According to rev-vdW-DF2, the dissociation of adsorbed SiF3 into adsorbed SiF2 and F on Ir(100) has a length of the breaking Si-F bond in the transition state of 2.49 Å, a TS imaginary mode frequency with a frozen slab (absolute value) of 166 cm^-1, a Q_ads^TS (Bader, net) of -0.02 e and a ZPE correction to Ea,fwd of -0.04 eV.
At the rev-vdW-DF2 level, the surface dissociation step SiFCH3* + * → SiCH3* + F* on Si/Ti-terminated Ti5Si3(0001) (remark: the program warned about an electronic state; the barrier may be too low, as DFT didn't follow the whole path) shows a length of the breaking Si-F bond in the transition state of 2.28 Å, a TS imaginary mode frequency with a frozen slab (absolute value) of 140 cm^-1, a Q_ads^TS (Bader, net) of -1.05 e and a ZPE correction to Ea,fwd of -0.02 eV.